monoclinic NiMg<sub>2</sub>H<sub>4</sub> (C2/c, monoclinic) (gap: own, wavelength: 589, thickness: 500) was studied in r2SCAN with independent particles and r2SCAN's gap, where absorption reaches 1 per μm (remark: by direct transitions alone, 0.29 eV above the indirect gap), where its photon energy at which the absorption coefficient reaches 1 μm⁻¹ equals 2.20 eV. Within r2SCAN+rVV10 with independent particles and HSE06's gap, where absorption reaches 1 per μm, monoclinic Pd<sub>5</sub>Cl<sub>14</sub> (C2/m, monoclinic) (gap: HSE06, wavelength: 589, thickness: 500) (remark: by direct transitions alone, 0.03 eV above the indirect gap) is found to have a photon energy at which the absorption coefficient reaches 1 μm⁻¹ of 1.08 eV.